Calculated properties

| compound | space group | system | method | remark | result |
|---|---|---|---|---|---|
| Hf1 O2 | Pca2_1, #29 | vacancy–vacancy complex (V(Hf)–V(O)), charge -3, spin 1/2, on the O site with 3 Hf at a mean 2.10 Å, about C1 symmetry, nucleus: Hf with 6 O at 2.01 to 2.24 Å, 3.5 Å from the atom with the most spin | HSE | the electron may be partly the host's own | net spin on the atom (in its Voronoi cell) 0.253 electrons; net s spin on the atom (in its PAW sphere) 0.005 electrons; net p spin on the atom (in its PAW sphere) 0.008 electrons; net d spin on the atom (in its PAW sphere) 0.101 electrons |
| amorphous indium gallium zinc oxide with an atomic ratio of In:Ga:Zn = 2:1:1 | - | In atom (bonded to 4 O at 2.01 to 2.13 Å), defect-free quenched configuration #1 | r²SCAN | such values missed their lab check, which had only other elements; a learned potential made the glass | quadrupole coupling C_Q of ¹¹⁵In 207 MHz; field-gradient asymmetry η 0.29 |
| the gas-phase ligand exchange TiI4 + SiCl4 → TiClI3 + SiCl3I | - | - | transition-state theory with Eckart tunneling on ωB97M-V//ωB97X-D3(BJ) | not checked against measurements | log10 of the reaction probability per collision (100 °C, high-pressure limit) -23.0; log10 of the reaction probability per collision (200 °C, high-pressure limit) -19.2; log10 of the reaction probability per collision (300 °C, high-pressure limit) -16.7; log10 of the reaction probability per collision (400 °C, high-pressure limit) -15.0 |
| columnar-ordered Sc-substituted wurtzite AlN (Sc on 41.7% of cation sites, filled columns parallel to the c axis) | - | relaxed lattice, Al28Sc20N48 simulation cell | r2SCAN+rVV10 | - | density 3.424 g/cm³; effective polar phonon frequency (perpendicular to c) 602 cm-1; effective polar phonon frequency (along c) 451 cm-1 |
| inward carbon diffusion at TiSi2(111) (C54 phase, Si-terminated) | - | axes a < b < c, 1.5 C atoms/nm², from its most stable site up to 2.15 Å deep to that 2.15 to 4.3 Å deep | RPBE on rescaled rev-vdW-DF2 geometries | not checked against measurements; the clean surface is partly reconstructed; a host atom moved far off its site | overall barrier (without zero-point energy) 1.02 eV |
| hydrogenated amorphous silicon carbon nitride (SiCN:H) with 39 at.% H (model composition Si36N22C28H54) | - | reaction Si-N + H2 → Si-H + H-N of one molecule with one Si-N bond, lowest among the bonds of this kind examined | r2SCAN+rVV10 | barely checked against measurements; the glass is a bond-switching model; probably about 0.2 eV too low, to judge by coupled cluster on molecules; the attacked bond doesn't fully break | transition-state energy (relative to the free gas and the empty glass) 1.57 eV |
| Mo3Si | Pm-3n | jump of one host Mo atom into a neighboring Mo vacancy, 2.99 Å jump with fractional vector 0.5, 0.25, -0.25 | RPBE | not checked against measurements | energy barrier 2.97 eV |
| InGaZnO4 | P2/m | Zn on Ga's site next to interstitial H, Ga and Zn ordered in rows, charge +1, spin 1/2, about C1 symmetry, nucleus: In with 6 O at 2.15 to 2.24 Å, 4.66 Å from the atom with the most spin | r2SCAN on HSE06 geometries | - | quadrupole coupling eQVzz/h of ¹¹⁵In 177 MHz; net spin on the atom (in its Voronoi cell) -0.001 electrons |